First-principles data

Calculations on the (010) surface of Y6C2NTe3 [C2/m] (16.9 Å film) with r²SCAN yield a work function of 3.1 eV.